{"formula": "BN", "case": "two-dimensional structure", "xc": "HSEsol", "ionization potential [eV]": 6.7}
{"formula": "Zn2SSe", "sg": "R3m, no. 160", "case": "at 2 GPa", "xc": "PBE", "volume [Å³/atom]": 21}
{"formula": "B1 NbC", "case": "at 1.5 GPa", "xc": "PBEsol", "density of states within about 0.2 eV of the Fermi level [states/eV per atom]": 0.357, "mean Fermi velocity [10⁵ m/s]": 8.212, "Drude plasma energy (mean over directions) [eV]": 7.622, "resistivity times mean free path, ρλ (mean over directions) [10⁻¹⁶ Ω m²]": 7.024}
{"formula": "VTe2 (vanadium telluride)", "case": "two-dimensional structure, on the lattice of MoTe2", "xc": "PBEsol", "work function [eV]": 5.0}